Computed values

When a surface Hf atom (bonded to 6 O, and to Cl of the adsorbate; 1.1 Å below the adsorbate-free surface's top heavy atom) beside intact adsorbed ZrCl4 on bare monoclinic HfO2(001) (coverage 0.95 per nm²) is calculated with PBEsol ΔSCF on r2SCAN+rVV10 geometries (remark: its lab check passed, but had no case like this; the surface is metastable, as it has a lower form; partly dissociated, with a bond stretched by over 18%; a bond of the surface opens; less sure for a transition metal in a compound), the Hf 4f7/2 binding energy shift relative to the substrate peak is 0.15 eV.